DFT results

formula, system, theory, remark, mean out-of-plane polar cation–anion displacement δz in the bulk crystal [Å]
a shorted capacitor of tetragonal (P4mm) PbZr0.5Ti0.5O3 (001) between Ni(001) electrodes, "17 cation planes thick, ending in PbO, ordered alloy, fcc Ni strained to fit the film, single domain", r²SCAN+rVV10, not checked against measurements, 0.42